Calculated properties

thermal atomic layer deposition of PtSi from sequential Pt(CH₃)₂(CO)₂ and SiH₃Cl pulses on the silicon-terminated PtSi(011) surface (lattice parameters b < a < c) (doses: 10 Pa for 2 s then 100 Pa for 10 s, with 5 s purges) was studied in a mean-field microkinetic model on RPBE//rev-vdW-DF2 (worse than guessing on published processes) (remark: this model missed its lab check; growth from the precursor alone may be false; the model has no sink for the precursor's carbon, so any that stays limits growth; some by-products' volatility is assumed; saturation is unsure, as dense layers rebuild the surface; no growth of PtSi, with solid SiC favoured; that may be false, as this functional puts deposition too far uphill), where its net growth per cycle (GPC) of Pt at 100 °C equals 0.00 atoms/nm² and its net growth per cycle (GPC) of Si at 100 °C equals 0.00 atoms/nm².